At the PBE level, ordered Ta0.5Nb0.5N (space group Cm, monoclinic) shows a formation energy from the elements of -1.17 eV per atom.

At the PBEsol level, ordered Hf0.5Zr0.5NbN2 (space group P2/m, monoclinic) (biaxially strained by +1.6% in the (001) plane, cell otherwise fixed) shows an avg. NN distance rNN of 2.238 Å, a minimum distance from Hf to its nearest neighbors of 2.228 Å and a maximum distance from Hf to its first-shell neighbors of 2.229 Å.

At the GFN1-xTB (tight binding) level, GeSi2 (space group C2/m, monoclinic) (biaxially strained by -1.5% in the (001) plane) (remark: without LO-TO splitting) shows a highest phonon wavenumber at q = 0 (without LO–TO splitting) of 454 cm⁻¹.

At the PBEsol level, Ba2ZrTiO6 (space group Pmm2) shows a min. optical phonon freq. at Γ (imag. as negative) of -225.1 cm⁻¹, an orientationally averaged electronic relative permittivity εr,∞ of 5.394 and a n∞ (orientational average) of 2.322.

According to PET-OMat-S (machine-learned potential), ordered CoGe0.25Si0.75 (space group R3, rhombohedral) has a formation energy from the elements of -0.49 eV per atom.

At the r²SCAN level, Y2O3 (space group P42/mcm) shows a formation energy from the elements of -3.58 eV per atom. As measured, Y2O3 (Ia-3) has a formation enthalpy of -1905.3 kJ/mol (298 K).

At the PBEsol level, ordered Hf0.2Ti0.8N (space group I4/m, tetragonal) (constrained to the HfZr4N5 lattice) shows a DOS near EF (about ±0.2 eV) of 0.554 states/eV per atom.

According to optB88-vdW, AuBr (space group Fm-3m) has a bulk modulus B0 of 54 GPa.

According to LDA, Ge2BiSbSe5 (space group R3m, rhombohedral) (remark: without LO-TO splitting) has a highest phonon wavenumber at q = 0 (without LO–TO splitting) of 218 cm⁻¹.

At the PBEsol level, TiSi (space group Cmmm, orthorhombic) (-1% uniaxial deformation along [001]) (remark: without LO-TO splitting) shows a highest phonon wavenumber at q = 0 (without LO–TO splitting) of 372 cm⁻¹.

According to PBE, MnFePtCo5 (space group Pmmm) (+2% uniaxial strain along [010]) has a DOS near EF (about ±0.2 eV) of 1.202 states/eV per atom, a degree of spin polarisation around EF of -42.47 %, a maximum spin magnetic moment on a single atom of 3.077 μB, a strain energy Es of 2.938 meV per atom and a stress along the uniaxial loading direction (positive for tension) of 3.900 GPa.

At the PBE level, NdLa (space group R-3m) (-1.5% biaxial strain in the (0001) plane) shows a magnetic moment per atom of 2.06 Bohr magnetons per atom.

According to SevenNet-0 (machine-learned potential), KTlSnF6 (space group P3m1, trigonal) has a modulus of rigidity (Hill average) of 8.89 GPa, a VRH-averaged elastic modulus E of 23.73 GPa, a C11 of 41.76 GPa, a C12 of 20.81 GPa, a C13 of 15.83 GPa and a C33 of 30.24 GPa.

According to LAK, Sn3ZnS2Se2 (space group I4/mmm, tetragonal) has a DOS near EF (about ±0.2 eV) of 0.070 states/eV per atom.

According to PBE, Pb2MoWO8 (space group I-4) (-3% uniaxial strain along [110], other dimensions held) has a calculated minimum direct band gap of 2.842 eV.

At the PET-OMAD-S (machine-learned potential) level, Ta6CN2 (space group P312, trigonal) (biaxially strained by -0.8% in the (10-10) plane) shows a mean atomic volume of 13.1 Å³ per atom.